Computed values

- Ba4Pt3Ag (space group Pmm2): r2SCAN meta-GGA ε<sub>2</sub> at 3 eV excluding the intraband (Drude) term 12, ε<sub>2</sub> at 5 eV excluding the intraband (Drude) term 4.1
- SrPdAuIn2 (space group P4/nmm): r2SCAN meta-GGA ε<sub>2</sub> at 0.5 eV excluding the intraband (Drude) term 55, ε<sub>2</sub> at 0.75 eV excluding the intraband (Drude) term 61, ε<sub>2</sub> at 1 eV excluding the intraband (Drude) term 44, ε<sub>2</sub> at 1.25 eV excluding the intraband (Drude) term 25, ε<sub>2</sub> at 1.5 eV excluding the intraband (Drude) term 21, ε<sub>2</sub> at 2 eV excluding the intraband (Drude) term 13
- Ca<sub>3</sub>Zn<sub>8</sub>Ga (space group #160): r2SCAN meta-GGA ε<sub>2</sub> at 3 eV excluding the intraband (Drude) term 5.5, ε<sub>2</sub> at 5 eV excluding the intraband (Drude) term 3.7
- TbRh3C (space group Pm-3m): r2SCAN meta-GGA ε<sub>2</sub> at 0.5 eV excluding the intraband (Drude) term 19, ε<sub>2</sub> at 0.75 eV excluding the intraband (Drude) term 22, ε<sub>2</sub> at 1 eV excluding the intraband (Drude) term 24, ε<sub>2</sub> at 1.25 eV excluding the intraband (Drude) term 26, ε<sub>2</sub> at 1.5 eV excluding the intraband (Drude) term 23, ε<sub>2</sub> at 2 eV excluding the intraband (Drude) term 22
- Sr3Rh7Sn2 (space group R-3m): r2SCAN meta-GGA ε<sub>2</sub> at 0.5 eV excluding the intraband (Drude) term 76, ε<sub>2</sub> at 0.75 eV excluding the intraband (Drude) term 56, ε<sub>2</sub> at 1 eV excluding the intraband (Drude) term 48, ε<sub>2</sub> at 1.25 eV excluding the intraband (Drude) term 47, ε<sub>2</sub> at 1.5 eV excluding the intraband (Drude) term 32, ε<sub>2</sub> at 2 eV excluding the intraband (Drude) term 19
- MgPdZn<sub>6</sub> (space group #12): r2SCAN meta-GGA ε<sub>2</sub> at 0.5 eV excluding the intraband (Drude) term 64, ε<sub>2</sub> at 0.75 eV excluding the intraband (Drude) term 52, ε<sub>2</sub> at 1 eV excluding the intraband (Drude) term 50, ε<sub>2</sub> at 1.25 eV excluding the intraband (Drude) term 33, ε<sub>2</sub> at 1.5 eV excluding the intraband (Drude) term 27, ε<sub>2</sub> at 2 eV excluding the intraband (Drude) term 28
- Sc2TiCu (space group P4/mmm): r2SCAN meta-GGA ε<sub>2</sub> at 0.5 eV excluding the intraband (Drude) term 56, ε<sub>2</sub> at 0.75 eV excluding the intraband (Drude) term 31, ε<sub>2</sub> at 1 eV excluding the intraband (Drude) term 39, ε<sub>2</sub> at 1.25 eV excluding the intraband (Drude) term 38, ε<sub>2</sub> at 1.5 eV excluding the intraband (Drude) term 22, ε<sub>2</sub> at 2 eV excluding the intraband (Drude) term 18
- NiPd<sub>3</sub>Zn<sub>12</sub> (space group #123): r2SCAN meta-GGA ε<sub>2</sub> at 0.5 eV excluding the intraband (Drude) term 37, ε<sub>2</sub> at 0.75 eV excluding the intraband (Drude) term 22, ε<sub>2</sub> at 1 eV excluding the intraband (Drude) term 7.2, ε<sub>2</sub> at 1.25 eV excluding the intraband (Drude) term 3.8, ε<sub>2</sub> at 1.5 eV excluding the intraband (Drude) term 2.8, ε<sub>2</sub> at 2 eV excluding the intraband (Drude) term 9.4
- rhombohedral Mg₂TcGa₃ (space group R3̄m, rhombohedral): r2SCAN meta-GGA ε<sub>2</sub> at 0.5 eV excluding the intraband (Drude) term 35, ε<sub>2</sub> at 0.75 eV excluding the intraband (Drude) term 20, ε<sub>2</sub> at 1 eV excluding the intraband (Drude) term 18, ε<sub>2</sub> at 1.25 eV excluding the intraband (Drude) term 17, ε<sub>2</sub> at 1.5 eV excluding the intraband (Drude) term 17, ε<sub>2</sub> at 2 eV excluding the intraband (Drude) term 16
- ScRhIn (space group #63): r2SCAN meta-GGA ε<sub>2</sub> at 3 eV excluding the intraband (Drude) term 15, ε<sub>2</sub> at 5 eV excluding the intraband (Drude) term 9.7
- Zr<sub>3</sub>Ti<sub>3</sub>GeSi<sub>2</sub> (space group #189): r2SCAN meta-GGA ε<sub>2</sub> at 3 eV excluding the intraband (Drude) term 16, ε<sub>2</sub> at 5 eV excluding the intraband (Drude) term 8.9
- TiW3 (space group P4/mmm): r2SCAN meta-GGA ε<sub>2</sub> at 0.5 eV excluding the intraband (Drude) term 55, ε<sub>2</sub> at 0.75 eV excluding the intraband (Drude) term 35, ε<sub>2</sub> at 1 eV excluding the intraband (Drude) term 25, ε<sub>2</sub> at 1.25 eV excluding the intraband (Drude) term 23, ε<sub>2</sub> at 1.5 eV excluding the intraband (Drude) term 23, ε<sub>2</sub> at 2 eV excluding the intraband (Drude) term 24
- Y<sub>2</sub>NiSn<sub>3</sub> (space group #8): r2SCAN meta-GGA ε<sub>2</sub> at 3 eV excluding the intraband (Drude) term 15, ε<sub>2</sub> at 5 eV excluding the intraband (Drude) term 8.7
- CuAu<sub>2</sub>GeTe<sub>4</sub> (space group #82): r²SCAN+rVV10 ε<sub>2</sub> at 3 eV excluding the intraband (Drude) term 9.6, ε<sub>2</sub> at 5 eV excluding the intraband (Drude) term 8.2
- Y<sub>3</sub>RhPt<sub>2</sub>In<sub>2</sub>Sn (space group #38): r2SCAN meta-GGA ε<sub>2</sub> at 0.5 eV excluding the intraband (Drude) term 31, ε<sub>2</sub> at 0.75 eV excluding the intraband (Drude) term 28, ε<sub>2</sub> at 1 eV excluding the intraband (Drude) term 21, ε<sub>2</sub> at 1.25 eV excluding the intraband (Drude) term 17, ε<sub>2</sub> at 1.5 eV excluding the intraband (Drude) term 14, ε<sub>2</sub> at 2 eV excluding the intraband (Drude) term 18
- ordered TaW<sub>0.2</sub>Mo<sub>0.8</sub> (space group #123): r2SCAN meta-GGA ε<sub>2</sub> at 3 eV excluding the intraband (Drude) term 19, ε<sub>2</sub> at 5 eV excluding the intraband (Drude) term 19
- BaMgCuGe2 (space group I-4m2): r2SCAN meta-GGA ε<sub>2</sub> at 3 eV excluding the intraband (Drude) term 11, ε<sub>2</sub> at 5 eV excluding the intraband (Drude) term 8.4
- BaSrAgAu (space group #216): r2SCAN meta-GGA ε<sub>2</sub> at 3 eV excluding the intraband (Drude) term 7.1, ε<sub>2</sub> at 5 eV excluding the intraband (Drude) term 5.1
- half-Heusler ScPtBi: r2SCAN meta-GGA ε<sub>2</sub> at 0.5 eV excluding the intraband (Drude) term 10, ε<sub>2</sub> at 0.75 eV excluding the intraband (Drude) term 10, ε<sub>2</sub> at 1 eV excluding the intraband (Drude) term 10, ε<sub>2</sub> at 1.25 eV excluding the intraband (Drude) term 10, ε<sub>2</sub> at 1.5 eV excluding the intraband (Drude) term 10, ε<sub>2</sub> at 2 eV excluding the intraband (Drude) term 20
- ZrCuSi<sub>2</sub> (space group #139): r2SCAN meta-GGA ε<sub>2</sub> at 3 eV excluding the intraband (Drude) term 17, ε<sub>2</sub> at 5 eV excluding the intraband (Drude) term 11
- CaAgZnGe2 (space group I-4m2): r2SCAN meta-GGA ε<sub>2</sub> at 3 eV excluding the intraband (Drude) term 16, ε<sub>2</sub> at 5 eV excluding the intraband (Drude) term 7.1
- Th<sub>2</sub>Ga (space group #140): r2SCAN meta-GGA ε<sub>2</sub> at 3 eV excluding the intraband (Drude) term 9.7, ε<sub>2</sub> at 5 eV excluding the intraband (Drude) term 5.2
- Pd<sub>5</sub>InSe (space group #123): r2SCAN meta-GGA ε<sub>2</sub> at 0.5 eV excluding the intraband (Drude) term 38, ε<sub>2</sub> at 0.75 eV excluding the intraband (Drude) term 34, ε<sub>2</sub> at 1 eV excluding the intraband (Drude) term 43, ε<sub>2</sub> at 1.25 eV excluding the intraband (Drude) term 43, ε<sub>2</sub> at 1.5 eV excluding the intraband (Drude) term 39, ε<sub>2</sub> at 2 eV excluding the intraband (Drude) term 20
- Ca<sub>3</sub>Cu<sub>9</sub>Al<sub>2</sub> (space group #71): r2SCAN meta-GGA ε<sub>2</sub> at 0.5 eV excluding the intraband (Drude) term 98, ε<sub>2</sub> at 0.75 eV excluding the intraband (Drude) term 50, ε<sub>2</sub> at 1 eV excluding the intraband (Drude) term 29, ε<sub>2</sub> at 1.25 eV excluding the intraband (Drude) term 19, ε<sub>2</sub> at 1.5 eV excluding the intraband (Drude) term 12, ε<sub>2</sub> at 2 eV excluding the intraband (Drude) term 8.6
- Sc<sub>4</sub>Rh<sub>2</sub>PtSn (space group #166): r2SCAN meta-GGA ε<sub>2</sub> at 3 eV excluding the intraband (Drude) term 10, ε<sub>2</sub> at 5 eV excluding the intraband (Drude) term 12
- CaGa2 (space group Imma): r2SCAN meta-GGA ε<sub>2</sub> at 3 eV excluding the intraband (Drude) term 19, ε<sub>2</sub> at 5 eV excluding the intraband (Drude) term 4.7
- SrCaPdGa (space group Amm2): r2SCAN meta-GGA ε<sub>2</sub> at 0.5 eV excluding the intraband (Drude) term 46, ε<sub>2</sub> at 0.75 eV excluding the intraband (Drude) term 33, ε<sub>2</sub> at 1 eV excluding the intraband (Drude) term 23, ε<sub>2</sub> at 1.25 eV excluding the intraband (Drude) term 19, ε<sub>2</sub> at 1.5 eV excluding the intraband (Drude) term 16, ε<sub>2</sub> at 2 eV excluding the intraband (Drude) term 9.3
- Ba2Pd2Bi (space group C2/c): r²SCAN+rVV10 ε<sub>2</sub> at 3 eV excluding the intraband (Drude) term 9.8, ε<sub>2</sub> at 5 eV excluding the intraband (Drude) term 6.4
- NbNi3Pd2 (space group Cmmm): r2SCAN meta-GGA ε<sub>2</sub> at 3 eV excluding the intraband (Drude) term 22, ε<sub>2</sub> at 5 eV excluding the intraband (Drude) term 6.9
- CaZrZn (space group #139): r2SCAN meta-GGA ε<sub>2</sub> at 0.5 eV excluding the intraband (Drude) term 39, ε<sub>2</sub> at 0.75 eV excluding the intraband (Drude) term 28, ε<sub>2</sub> at 1 eV excluding the intraband (Drude) term 32, ε<sub>2</sub> at 1.25 eV excluding the intraband (Drude) term 27, ε<sub>2</sub> at 1.5 eV excluding the intraband (Drude) term 33, ε<sub>2</sub> at 2 eV excluding the intraband (Drude) term 18
- Au5Zn2Ga2 (space group C2/m): r2SCAN meta-GGA ε<sub>2</sub> at 3 eV excluding the intraband (Drude) term 8.3, ε<sub>2</sub> at 5 eV excluding the intraband (Drude) term 4.7
- Bi<sub>2</sub>AuSe<sub>2</sub> (space group #11): r²SCAN+rVV10 ε<sub>2</sub> at 0.5 eV excluding the intraband (Drude) term 13, ε<sub>2</sub> at 0.75 eV excluding the intraband (Drude) term 8.9, ε<sub>2</sub> at 1 eV excluding the intraband (Drude) term 11, ε<sub>2</sub> at 1.25 eV excluding the intraband (Drude) term 17, ε<sub>2</sub> at 1.5 eV excluding the intraband (Drude) term 28, ε<sub>2</sub> at 2 eV excluding the intraband (Drude) term 23